Calculated properties

compound  system  functional  remark  result
gas-phase reaction SiCl(CH3)3 + SiH(OSiH3)3 → Si(CH3)3(Si(OSiH3)3) + HCl  second reactant: a molecular model of a hydride; surface modeled: silica  transition-state theory with Eckart tunneling on r2SCAN-D4//ωB97X-D3(BJ)  not checked against measurements  log₁₀ of the second-order rate constant (cm³ molecule⁻¹ s⁻¹) in the infinite-pressure limit at 100 °C -43.4; log₁₀ of the second-order rate constant (cm³ molecule⁻¹ s⁻¹) in the infinite-pressure limit at 200 °C -37.3; log₁₀ of the second-order rate constant (cm³ molecule⁻¹ s⁻¹) in the infinite-pressure limit at 300 °C -33.3; log₁₀ of the second-order rate constant (cm³ molecule⁻¹ s⁻¹) in the infinite-pressure limit at 400 °C -30.4
vapor-phase conversion of WOCl<sub>4</sub> and Si<sub>2</sub>H<sub>6</sub> into WH(O)Cl<sub>3</sub> and SiH<sub>3</sub>SiH<sub>2</sub>Cl by exchange of ligands  -  transition-state theory with Eckart tunneling on ωB97M-V//ωB97X-D3(BJ)  not checked against measurements; part of the path wasn't followed, so the barrier may be higher  log₁₀ of the second-order rate constant (cm³ molecule⁻¹ s⁻¹) in the infinite-pressure limit at 100 °C -25.2; log₁₀ of the second-order rate constant (cm³ molecule⁻¹ s⁻¹) in the infinite-pressure limit at 200 °C -22.9; log₁₀ of the second-order rate constant (cm³ molecule⁻¹ s⁻¹) in the infinite-pressure limit at 300 °C -21.4; log₁₀ of the second-order rate constant (cm³ molecule⁻¹ s⁻¹) in the infinite-pressure limit at 400 °C -20.3
oxidative addition Pt(CH<sub>3</sub>)<sub>2</sub>(CO)(g) + Si<sub>2</sub>H<sub>6</sub>(g) → Pt(SiH<sub>3</sub>)<sub>2</sub>(CH<sub>3</sub>)<sub>2</sub>(CO)(g)  -  transition-state theory with Eckart tunneling on r2SCAN-D4//ωB97X-D3(BJ)  the same calculation in ωB97M-V missed its lab check on rates; overstated, as the saddle lies below the reactants; may be far slower at low pressure  log₁₀ of the second-order rate constant (cm³ molecule⁻¹ s⁻¹) in the infinite-pressure limit at 100 °C -9.5; log₁₀ of the second-order rate constant (cm³ molecule⁻¹ s⁻¹) in the infinite-pressure limit at 200 °C -9.7; log₁₀ of the second-order rate constant (cm³ molecule⁻¹ s⁻¹) in the infinite-pressure limit at 300 °C -10.3; log₁₀ of the second-order rate constant (cm³ molecule⁻¹ s⁻¹) in the infinite-pressure limit at 400 °C -10.9
the gas-phase oxidative addition Rh(C2H4)(acac) + SiH2Cl2 → Rh(SiH2Cl)(C2H4)(acac)Cl  acac: acetylacetonate  transition-state theory with Eckart tunneling on r2SCAN-D4//ωB97X-D3(BJ)  the same calculation in ωB97M-V missed its lab check on rates; in ωB97M-V at 300 °C it's limited by collisions, so only an upper bound; overstated, as the saddle lies below the reactants; may be far slower at low pressure  log₁₀ of the second-order rate constant (cm³ molecule⁻¹ s⁻¹) in the infinite-pressure limit at 100 °C -9.6; log₁₀ of the second-order rate constant (cm³ molecule⁻¹ s⁻¹) in the infinite-pressure limit at 200 °C -9.5; log₁₀ of the second-order rate constant (cm³ molecule⁻¹ s⁻¹) in the infinite-pressure limit at 300 °C -9.5; log₁₀ of the second-order rate constant (cm³ molecule⁻¹ s⁻¹) in the infinite-pressure limit at 400 °C -9.5
homogeneous gas-phase ligand metathesis SnCl<sub>4</sub> + SiH<sub>3</sub>N(CH<sub>3</sub>)<sub>2</sub> → Sn(N(CH<sub>3</sub>)<sub>2</sub>)Cl<sub>3</sub> + SiH<sub>3</sub>Cl  -  transition-state theory with Eckart tunneling on ωB97M-V//ωB97X-D3(BJ)  not checked against measurements  log₁₀ of the second-order rate constant (cm³ molecule⁻¹ s⁻¹) in the infinite-pressure limit at 100 °C -20.4; log₁₀ of the second-order rate constant (cm³ molecule⁻¹ s⁻¹) in the infinite-pressure limit at 200 °C -19.4; log₁₀ of the second-order rate constant (cm³ molecule⁻¹ s⁻¹) in the infinite-pressure limit at 300 °C -18.8; log₁₀ of the second-order rate constant (cm³ molecule⁻¹ s⁻¹) in the infinite-pressure limit at 400 °C -18.2
gas-phase ligand exchange Pt(MeCp)(CH3)3 + Zn(C2H5)2 → Pt(C2H5)(MeCp)(CH3)2 + Zn(C2H5)(CH3)  -  transition-state theory with Eckart tunneling on ωB97M-V//ωB97X-D3(BJ)  not checked against measurements; a far lower saddle may exist; another path may be far faster  log₁₀ of the second-order rate constant (cm³ molecule⁻¹ s⁻¹) in the infinite-pressure limit at 100 °C -41.5; log₁₀ of the second-order rate constant (cm³ molecule⁻¹ s⁻¹) in the infinite-pressure limit at 200 °C -36.3; log₁₀ of the second-order rate constant (cm³ molecule⁻¹ s⁻¹) in the infinite-pressure limit at 300 °C -32.9; log₁₀ of the second-order rate constant (cm³ molecule⁻¹ s⁻¹) in the infinite-pressure limit at 400 °C -30.5
the gas-phase reaction RuCp2 + Si(OH)4 → Ru(OSi(OH)3)Cp + CpH  second reactant: a molecular model of a silanol, in a model with no Si-H; surface modeled: silica  transition-state theory with Eckart tunneling on PW6B95-D3(BJ)//ωB97X-D3(BJ)  not checked against measurements  log₁₀ of the second-order rate constant (cm³ molecule⁻¹ s⁻¹) in the infinite-pressure limit at 100 °C -41.2; log₁₀ of the second-order rate constant (cm³ molecule⁻¹ s⁻¹) in the infinite-pressure limit at 200 °C -35.5; log₁₀ of the second-order rate constant (cm³ molecule⁻¹ s⁻¹) in the infinite-pressure limit at 300 °C -31.8; log₁₀ of the second-order rate constant (cm³ molecule⁻¹ s⁻¹) in the infinite-pressure limit at 400 °C -29.2
gas-phase reaction HfCl4 + Si(OSiH3)3 → HfCl3 + SiCl(OSiH3)3  second reactant: a molecular model of an E′ centre, which is a threefold Si with an unpaired electron; surface modeled: silica  transition-state theory with Eckart tunneling on PW6B95-D3(BJ)//ωB97X-D3(BJ)  not checked against measurements; another of the model's groups binds in the highest saddle, which may lie too low; overstated, as the saddle lies below the reactants; strong spin-orbit coupling is left out  log₁₀ of the second-order rate constant (cm³ molecule⁻¹ s⁻¹) in the infinite-pressure limit at 100 °C -12.8; log₁₀ of the second-order rate constant (cm³ molecule⁻¹ s⁻¹) in the infinite-pressure limit at 200 °C -13.5; log₁₀ of the second-order rate constant (cm³ molecule⁻¹ s⁻¹) in the infinite-pressure limit at 300 °C -14.0; log₁₀ of the second-order rate constant (cm³ molecule⁻¹ s⁻¹) in the infinite-pressure limit at 400 °C -14.2
gas-phase conversion of GeH<sub>4</sub> to GeH<sub>3</sub>OCH<sub>3</sub> via protonolysis by CH<sub>3</sub>OH with release of H<sub>2</sub>  -  transition-state theory with Eckart tunneling on r2SCAN-D4//ωB97X-D3(BJ)  the same calculation in ωB97M-V missed its lab check on rates  log₁₀ of the second-order rate constant (cm³ molecule⁻¹ s⁻¹) in the infinite-pressure limit at 100 °C -34.6; log₁₀ of the second-order rate constant (cm³ molecule⁻¹ s⁻¹) in the infinite-pressure limit at 200 °C -30.0; log₁₀ of the second-order rate constant (cm³ molecule⁻¹ s⁻¹) in the infinite-pressure limit at 300 °C -27.0; log₁₀ of the second-order rate constant (cm³ molecule⁻¹ s⁻¹) in the infinite-pressure limit at 400 °C -24.8
gas-phase reaction HfCpCl3 + cyclo[CH2SiH2CH2SiH2] → Hf(CH2SiH2CH2SiH2(cyclo[CHCHCHCHCH]))Cl3  second reactant: a molecular model of a carbosilane ring of two Si; surface modeled: a low-k organosilicate  transition-state theory with Eckart tunneling on PBE0-D3(BJ)//ωB97X-D3(BJ)  not checked against measurements; another of the model's groups binds in the highest saddle, which may lie too low  log₁₀ of the second-order rate constant (cm³ molecule⁻¹ s⁻¹) in the infinite-pressure limit at 100 °C -43.9; log₁₀ of the second-order rate constant (cm³ molecule⁻¹ s⁻¹) in the infinite-pressure limit at 200 °C -38.0; log₁₀ of the second-order rate constant (cm³ molecule⁻¹ s⁻¹) in the infinite-pressure limit at 300 °C -34.2; log₁₀ of the second-order rate constant (cm³ molecule⁻¹ s⁻¹) in the infinite-pressure limit at 400 °C -31.4
gas-phase silyl group transfer between MoF<sub>5</sub> and Si<sub>2</sub>H<sub>6</sub> producing Mo(SiH<sub>3</sub>)F<sub>4</sub> and SiH<sub>3</sub>F  -  transition-state theory with Eckart tunneling on PW6B95-D3(BJ)//ωB97X-D3(BJ)  not checked against measurements; part of the path wasn't followed, so the barrier may be higher  log₁₀ of the second-order rate constant (cm³ molecule⁻¹ s⁻¹) in the infinite-pressure limit at 100 °C -17.7; log₁₀ of the second-order rate constant (cm³ molecule⁻¹ s⁻¹) in the infinite-pressure limit at 200 °C -17.1; log₁₀ of the second-order rate constant (cm³ molecule⁻¹ s⁻¹) in the infinite-pressure limit at 300 °C -16.8; log₁₀ of the second-order rate constant (cm³ molecule⁻¹ s⁻¹) in the infinite-pressure limit at 400 °C -16.5
gas-phase addition pathway from RuOF<sub>4</sub> + H<sub>2</sub>O to Ru(OH)<sub>2</sub>F<sub>4</sub>  -  transition-state theory with Eckart tunneling on r2SCAN-D4//ωB97X-D3(BJ)  not checked against measurements; spin-contaminated; needs a change of spin, so may be far slower; may be far slower at low pressure  log10 of the triplet-channel high-pressure limiting rate coefficient in cm³ molecule⁻¹ s⁻¹ at 100 °C -23.1; log10 of the triplet-channel high-pressure limiting rate coefficient in cm³ molecule⁻¹ s⁻¹ at 200 °C -20.8; log10 of the triplet-channel high-pressure limiting rate coefficient in cm³ molecule⁻¹ s⁻¹ at 300 °C -19.3; log10 of the triplet-channel high-pressure limiting rate coefficient in cm³ molecule⁻¹ s⁻¹ at 400 °C -18.2